CdSn4Te5 (P-6m2)
functional: r2SCAN
cell volume per atom: 39.0 A^3/atom

GaAuGeSe4 (I-4)
functional: HSE06
cell volume per atom: 25.1 A^3/atom